With r2SCAN meta-GGA, we obtain for CuK2AsS4 (Fddd) a total magnetic moment per atom of 0.00 μ_B/atom. Calculations on NiCo2Fe3Si2 (P-4m2) with r2SCAN meta-GGA yield a volume of 11.0 Å^3/atom. With r2SCAN meta-GGA, we obtain for Zn4H2SCl4 (Cmc21) a computed lowest direct bandgap of 4.53 eV. Calculations on (PH4)Cl·3HF (P1) with HSE06 hybrid DFT yield a computed lowest direct bandgap of 6.99 eV. With r2SCAN meta-GGA, we obtain for Be2HgTe3 (Fdd2) (temperature: 300) a direction-averaged phonon thermal conductivity of the isotopically pure crystal at 300 K from the Boltzmann transport equation with r2SCAN of 2.34 W m-1 K-1, a r2SCAN BTE 4ph share of heat-carrying phonon scattering at T = 300 K of 12.2 % and a MFP below which phonons contribute 50% of κ_lat at 300 K (r²SCAN, BTE) of 164.1 nm. With r2SCAN meta-GGA, we obtain for AlSbO4 (aluminium antimonate) (I41md) (temperature: 300) a phonon thermal conductivity along the c axis at 300 K from r2SCAN Boltzmann transport calculations of 31.24 W m-1 K-1. With r2SCAN meta-GGA, we obtain for Sn2Zn2AsP3(210) (C2) a surface energy of 0.82 J m⁻². Calculations on CdCs2Te2 (Ibam) with r²SCAN+rVV10 yield a volume of 44.9 Å^3/atom. Calculations on Y3NTe3 (P21/c) with phonons at Γ and the response to a field (r²SCAN+rVV10) yield an AMSET input static dielectric constant ε0 of 18.2 and an effective polar optical phonon energy ħω_po of 25 meV. With r²SCAN+rVV10, we obtain for AlLa3O (Pm-3m) a theoretical density of 6.04 g cm⁻³, a signed distance to the hull of all other phases (positive above) of -34 meV atom⁻¹, an E_coh per atom of 5.34 eV atom⁻¹ and an electronic density of states at the Fermi level N(EF) of 0.48 per eV per atom. With DFT (PBEsol), we obtain for Ga5InZn2Li2As8(100) (Pmm2) a surface energy of 0.64 J m⁻². With r2SCAN meta-GGA, we obtain for LiTb4Ga6Al6 (Im-3m) a volume of 18.9 Å^3/atom. Calculations on RuSiP3 (P-31c) with HSE06 hybrid DFT yield a computed Eg of 0.00 eV. Calculations on GaZr2C MAX phase with r2SCAN meta-GGA yield a bulk modulus B0 of 137 GPa. With r2SCAN meta-GGA, we obtain for Al5Zr2Si (P-4m2) an elastic shear modulus of 100 GPa and a Young's modulus of 233 GPa. Calculations on RuTaP (F-43m) with G0W0 from r²SCAN yield a G₀W₀ valence-band complexity factor of 4.2, a single-shot GW effective mass of holes in the lightest direction of 0.72 m0, a G0W0 hole effective mass along the heaviest direction of 0.72 m0, an assured p-type complexity factor calculated with G0W0 of 4.2 and an assured G0W0 hole DOS effective mass of 1.89 m0. With r2SCAN meta-GGA, we obtain for alpha-zirconium chloronitride a total magnetic moment per atom of 0.00 μ_B/atom. Calculations on ScCaAsF2(11-20) (P63mc) with r2SCAN meta-GGA yield a surface energy of 0.72 J m⁻². With r2SCAN meta-GGA, we obtain for Heusler SnPd2Dy a theoretical density of 10.71 g cm⁻³, a signed distance to the hull of all other phases (positive above) of 18 meV atom⁻¹ and an electronic density of states at the Fermi level N(EF) of 0.46 per eV per atom. With r²SCAN+rVV10, from the Fermi surface, we obtain for Ta2ScS6 (P-31m) a direction-averaged plasma frequency of 1.45 eV. With perturbation theory (r²SCAN), we obtain for MgZn3Sb4 (P21) (temperature: 600, bands: hse06, carriers: holes, doping: 19) an optical dielectric constant (AMSET input) of 19.1. Calculations on Al3MgNOF12 (R3m) with r²SCAN+rVV10 yield a volume of 13.1 Å^3/atom. Calculations on CoTmC2 (Amm2) with r2SCAN meta-GGA yield a volume of 11.4 Å^3/atom. With r²SCAN+U, we obtain for Ba2CuO3 (C2/m) a bulk modulus B0 of 81 GPa. With r²SCAN+U, we obtain for Cu2Ba2RaO5 (Cmcm) a theoretical density of 6.78 g cm⁻³ and a signed distance to the hull of all other phases (positive above) of 9 meV atom⁻¹. With r2SCAN meta-GGA, we obtain for SnFe3(211) (Pm-3m) a WF of 4.29 eV. Calculations on Tl4Si2Te5Se (P-1) with AMSET without the carriers' screening of phonons (r²SCAN's bands fitted to HSE06's, with spin-orbit coupling) yield a polar optical phonon (POP) fraction of intrinsic electron scattering at 600 K of 96 %, an AMSET n-type PF_best/PF_worst at 600 K and the optimal doping for the best axis of 2.4, a (S²σ)_max along the best-performing axis (n-type, T = 600 K, AMSET) of 10.7 μW/(cm K²), an electrical conductivity σ calculated with AMSET for 10¹⁹ cm⁻³ electron doping at 600 K of 13 S/cm and a μn from AMSET at 600 K and 10¹⁹ electrons/cm³ of 8 cm²/(V s). With r2SCAN meta-GGA, we obtain for Zn3WS4 (P-43m) a theoretical density of 5.30 g cm⁻³, a signed distance to the hull of all other phases (positive above) of 512 meV atom⁻¹, an E_coh per atom of 3.42 eV atom⁻¹ and an electronic density of states at the Fermi level N(EF) of 0.32 per eV per atom. Calculations on cubic LaAlO3 (Pm-3m) with HSE06 hybrid DFT yield a computed Eg of 4.88 eV. As measured, LaAlO3 (perovskite) has a band gap of 5.6 eV (d-state bandgap). With r2SCAN meta-GGA, we obtain for Pb7Mn2Si6O21 (R32) a volume of 14.4 Å^3/atom. With r²SCAN+rVV10 with independent particles and HSE06's gap, we obtain for tetragonal perovskite barium titanium oxide a νd of 19.9, a spread of the absorption onset energy E_onset between polarisations of 0.41 eV, an IPA optical dielectric constant of 5.07, a photovoltaic efficiency limit for an absorber thickness of 500 nm of 0.5 % and an optical absorption coefficient α at 589 nm of 0.00 per μm. As measured, it has an electronic permittivity of 5.8 (square of refractive index). With r²SCAN+rVV10, we obtain for MgPb3S4 (Pm-3m) an elastic shear modulus of 36 GPa and a Young's modulus of 90 GPa.